Crystal; Symmetry; System; Method; Remark; Result
wurtzite GaN; P63mc; Li on Ga's site next to Sn on Ga's site, charge -1, atom: N with 2 Ga at 1.90 Å, 1 Sn at 1.99 Å and 1 Li at 2.05 Å, 2.0 Å from the defect; PBEsol ΔSCF on r²SCAN geometries; such values missed their lab check; N 1s core-level binding energy shift from the defect-free crystal -0.88 eV
adsorbate-free Pd(111); -; C atom (bonded to O and Mo, and to 2 Pd of the surface) of intact adsorbed Mo(CO)6, adsorption density 0.95 nm⁻²; r²SCAN ΔSCF on r²SCAN+rVV10 geometries; "its lab check passed, but had no case like this; at best metastable, as a reacted form is lower"; C 1s core-level binding energy (CLBE, Fermi-level reference, aligned to one measured peak) 285.41 eV
N2O adsorbed on Ir(111) precovered with 7.8 Cl per nm²; -; 1.03 nm² cell; optB88-vdW//rev-vdW-DF2; "the search may have missed a lower arrangement of the layer; a rough estimate, and no saddle"; adlayer penetration energy, referenced to the gas-phase molecule 0.09 eV
AlN; -; scandium–boron complex (Sc(Al)–B(Al)), net charge 0 e; r2SCAN meta-GGA; -; "Bader charge on a single N atom at 1.0 Å from the defect centre -2.20 e; average Bader charge of 2 N atoms 2.3 Å from the defect center -2.31 e; average Bader charge of 2 N atoms 2.6 Å from the defect center -2.25 e; average Bader charge of 2 Al atoms 2.6 Å from the defect center 2.39 e; Bader charge on a single N atom at 3.1 Å from the defect centre -2.32 e; average Bader charge of 2 N atoms 3.4 Å from the defect center -2.40 e"
amorphous HfO2; -; one triplet O2 molecule, at one cell's bottleneck, centred 1.52 Å from the nearest atom of the undisturbed glass, closest contact O to O 2.11 Å; r²SCAN+rVV10; "not checked against measurements; a learned potential made the glass; bonds of the glass change; the search can miss sites where the gas takes an electron or reacts; for the intact gas, which may also react with the glass; the gas only turns or shifts at the saddle; the gas is partly an ion, which semilocal DFT favours; some of the gas's spin passes to the glass; a lower path may be missing"; "ETS − E_gas for permeation (TS: highest point of the easiest path through the glass, gas: free-gas reference state) 3.76 eV; diffusion barrier (highest point on the lowest-barrier path through the glass, relative to the lowest-energy site) 2.04 eV; zero-point contribution to the permeation barrier 0.05 eV"
amorphous indium zinc oxide with an atomic In:Zn ratio of 5:1; -; "In atom (bonded to 5 O; 3.96 Å from the defect) at interstitial H (charge -1; as H on metal; nearest metals In at 1.7 Å, In at 2.5 Å, In at 3.1 Å, In at 3.3 Å and In at 3.4 Å)"; r2SCAN meta-GGA; "such values missed their lab check, which had only other elements; a learned potential made the glass; usually not the lowest form at this charge; includes a lasting rearrangement of the glass"; "¹¹⁵In NQCC (C_Q) 271 MHz; electric-field-gradient (EFG) asymmetry η 0.80"
reaction Rh(EtCp)(cod)* → Rh(cyclo[C(CHCH3)CHCHCHCH])(cod)* + H* on Rh(100); -; cod: 1,5-cyclooctadiene; r²SCAN+rVV10//rev-vdW-DF2; the same calculation in rev-vdW-DF2 missed its lab check; apparent activation energy relative to the gas-phase reactant -2.24 eV
TaSi2; P6222; Fe on Si's site; PBEsol on r²SCAN geometries; not checked against measurements; dissolution energy of Fe with elemental bulk Fe and Si as reference states 1.36 eV
cubic BN; -; vacancy–silicon complex (V(B)–Si(B)), charge -1, spin 1/2, about Cs symmetry, nucleus: N with 4 B at 1.56 to 1.59 Å, 2.43 Å from the atom with the most spin; PBEsol on HSE06 geometries; -; "¹⁴N isotropic hyperfine coupling constant 6.64 MHz; nitrogen-14 anisotropic hyperfine parameter (A∥ − a)/2 2.40 MHz; ¹⁴N NQCC 0.08 MHz; spin density integrated over the atom's Voronoi cell 0.039 electrons"
HfC; Fm-3m; platinum diffusion via vacancies, substitutional on the C site, paired with V_C; PBEsol on r²SCAN geometries; the same calculation in r2SCAN missed its lab check; diffusion activation energy at constant vacancy concentration 3.64 eV
three-coordinated Si dangling-bond site (all three neighbours O) near the interface of SiO2 on a Si(001) substrate, interface model 3; -; 3.6 Å into the amorphous SiO2 from interface 2, total charge 0, reaction: Si-H + HCl → Si-Cl + H2; r2SCAN meta-GGA; "one path at one site in one model; only H's modes are counted; not checked against measurements"; "zero-point energy correction to the forward activation energy, with hydrogen -0.077 eV; ZPE correction to the forward barrier (D) -0.054 eV; zero-point energy correction to the reverse barrier for hydrogen -0.012 eV; ZPE(transition state) − ZPE(final state) for deuterium -0.009 eV; ZPE(final state) − ZPE(initial state), H isotope -0.064 eV; reaction-energy shift from zero-point motion for ²H -0.046 eV"
non-crystalline SiBCN with 8 atom % H (represented by Si28B24N54C8H10); -; reaction Si-N + HBr → Si-Br + H-N of one molecule with one Si-N bond, one representative scissile bond of 1.67 Å making angles of 124° and 140° at N, first shells: 3 N and 1 C around the attacked Si, 3 Si around the leaving N; r²SCAN on r²SCAN+rVV10 geometries; "not checked against measurements; the glass is a bond-switching model; other bonds change too; this glass's gap and easiest reactions may be those of defects"; energy of the unreacted molecule adjacent to the bond vs. the isolated molecule and guest-free glass 7.05 eV
gaseous Co(SiHCl2)Cl; -; -; r²SCAN-D4//ωB97X-D3(BJ); a ground state's spin is unsure; spin-state splitting ΔEDQ = E(doublet) − E(quartet) -8.5 kJ mol⁻¹
gas-phase protolysis Ir(EtCp)(CO)2 + N2H4 → Ir(NH2NH)(CO)2 + EtCpH; -; EtCpH: 1-ethylcyclopentadiene; transition-state theory with Eckart tunneling on ωB97M-V//ωB97X-D3(BJ); this method missed its lab check on rates; "base-10 logarithm of the limiting high-pressure rate constant k∞ in cm³ molecule⁻¹ s⁻¹ at 100 °C -31.1; base-10 logarithm of the limiting high-pressure rate constant k∞ in cm³ molecule⁻¹ s⁻¹ at 200 °C -27.7; base-10 logarithm of the limiting high-pressure rate constant k∞ in cm³ molecule⁻¹ s⁻¹ at 300 °C -25.4; base-10 logarithm of the limiting high-pressure rate constant k∞ in cm³ molecule⁻¹ s⁻¹ at 400 °C -23.8"
Ge adatom on free-standing monolayer 2H-MoSe2; -; -; HSE06 hybrid DFT; "may be a broken-symmetry spin state; such sites, shapes and spins missed their lab check"; net spin magnetic moment (q = -1) 1 Bohr magnetons
phosphosilicate glass (PSG) with P:Si = 1:8 (Si32P4O74 model); -; reaction P=O + H2 → P(H)-OH of one molecule with one P=O bond, at one 1.45 Å bond picked as typical, with the attacked P bonded to O at 1.45, O at 1.57, O at 1.57 and O at 1.58 Å, and the double bond's O to 1 P, in the product; r²SCAN+rVV10; the glass is a bond-switching model; "Bader effective charge of the P being attacked 3.58 e; partial charge on the double bond's oxygen from Bader analysis -1.38 e; AIM charge on the attacking hydrogen atom from the reactant molecule -0.54 e; net Bader charge on the transferring H 0.65 e"
aqueous conversion of [La(C10H12N2O8)(H2O)3]⁻ (roughly capped square antiprismatic, singlet, ligand bound by 2 amine N and 4 carboxyl O) to [La(C10H12N2O8)(H2O)]⁻ (pentagonal bipyramidal, singlet, ligand bound by 2 amine N and 4 carboxyl O); -; "balanced by liquid water; ligand, in any protonation state: ethylenediaminetetraacetate"; r²SCAN-D4/SMD//B3LYP-D4 with no outer waters; not checked against measurements; ΔG⦵ at 25 °C -9.0 kJ mol⁻¹
gas-phase abstraction Cu(hfac)(vtms) + CH3 → Cu(Si(CH2)(CH3)2(CHCH2))(hfac) + CH4; -; hfac: hexafluoroacetylacetonate, vtms: vinyltrimethylsilane, SiC5H12; PW6B95-D3(BJ)//ωB97X-D3(BJ); the same calculation in ωB97M-V missed its lab check on transition metals' reaction enthalpies; enthalpy change from reactants to products at 298 K -23.3 kJ mol⁻¹
gaseous RuO; -; name: ruthenium monoxide; binary-encounter-Bethe (BEB) theory on G0W0 levels//ωB97X-D3(BJ); not checked against measurements; "kiz (Maxwellian, Te = 2 eV) 5.4e-16 m³/s; kiz (Maxwellian, Te = 3 eV) 3.3e-15 m³/s; kiz (Maxwellian, Te = 5 eV) 1.6e-14 m³/s; kiz (Maxwellian, Te = 10 eV) 6.9e-14 m³/s"
AlGaSb2; P-4m2; rhodium substituting for gallium (Rh(Ga)), chemically ordered alloy; G₀W₀@r²SCAN + r²SCAN+rVV10 relaxation energies; "spin-orbit coupling matters here, and is left out; less sure for a partly filled d or f shell; a lower state may be missing; not converged with the cell's size; not checked against measurements"; "(+/0) defect level above the top of the valence band 0.38 eV; (0/-) defect level above the top of the valence band 0.76 eV"
orthorhombic YF3; Pnma; carbon substituting for yttrium (C(Y)), each chemical potential set to the energy per atom of the pure element; rev-vdW-DF2 with HSE06 band edges; not checked against measurements; "formation energy with the Fermi level at midgap 15.06 eV; ground-state defect charge for EF − EV = Eg/2 -1 e"
gas-phase conversion of SiHCl3 to PH2SiHCl2 via protonolysis by PH3 with release of HCl; -; -; r²SCAN-D4//ωB97X-D3(BJ); -; enthalpy change from reactants to products at 298 K 70.8 kJ mol⁻¹
a single Pt adatom on W(110) under 1.5% of biaxial compression; -; -; transition-state theory on PBEsol with r²SCAN+rVV10's prefactor; not checked against measurements; "jump rate per path along the easiest diffusion direction at 25 °C 8.4 s⁻¹; jump rate per path along the easiest diffusion direction at 100 °C 1400 s⁻¹; jump rate per path along the easiest diffusion direction at 250 °C 450000 s⁻¹; jump rate per path along the easiest diffusion direction at 400 °C 1.1e+07 s⁻¹"
pristine (101) facet of anatase TiO2; -; "F atom (bonded to Ti of the surface; F-surface Ti 1.95 Å) of reacted NF3 (split into NO (with O from the slab, with no bond to the surface) and 3 × F (on Ti)), adsorption density 0.86 nm⁻²"; r²SCAN ΔSCF on r²SCAN+rVV10 geometries; "not checked against measurements; other products may be lower; less sure, as electrons probably drifted into a level that the hole pulls down"; "F 1s binding energy minus that of F bonded to N in gaseous NF3 -5.00 eV; core-hole screening part of the F 1s CLS relative to F bonded to N in an isolated NF3 molecule -2.87 eV"